{"compound": "Cu2ZnSiTe2Se2", "space_group": "C2", "method": "HSE", "static dielectric constant": 10.2}
{"compound": "beta-WLa2O6", "space_group": "P2_12_12_1, orthorhombic", "method": "r²SCAN", "static dielectric constant": 35.1}
{"compound": "SnScNaO4", "space_group": "Pmc2_1, orthorhombic", "method": "HSEsol", "static dielectric constant": 12.8}
{"compound": "2H delafossite silver aluminium oxide", "method": "r²SCAN0", "static dielectric constant": 9.4}
{"compound": "divanadium pentoxide", "space_group": "P4/n, tetragonal", "expt.": "V2O5 (Pmmn): static permittivity 13.84", "method": "HSEsol", "static dielectric constant": 31.3}
{"compound": "ordered In0.25Al0.75As", "space_group": "P-43m, cubic", "method": "HSEsol", "static dielectric constant": 10.9}
{"compound": "Gd6TeO12", "space_group": "R-3, rhombohedral", "method": "r²SCAN, with HSE06's ε∞", "static dielectric constant": 14.9}
{"compound": "barium divanadate", "space_group": "P-1, triclinic", "expt.": "static permittivity 7 (ceramic, at microwave frequency)", "method": "r²SCAN", "static dielectric constant": 10.2}